β-lithium orthovanadate, +0.8% uniaxial strain along [010] by PBE → E$_{strained}$ − E$_{unstrained}$ 0.133 meV per atom, uniaxial tensile stress (negative in compression) 0.697 GPa